Calculated properties

rev-vdW-DF2//r2SCAN+rVV10 run on bare (111) face of copper, reaction SiMe2(nBu)(NMe2) → C8H20NSi* + H* (by C-H scission; SiMe2(nBu)(NMe2) = butyl(dimethylamino)dimethylsilane), supercell area of 1.48 nm² (remark: r2SCAN+rVV10 missed its lab check on barriers; a lower path may exist) finished: energy barrier with respect to the adsorbed state = 1.28 eV, TS energy relative to separated reactants = 0.33 eV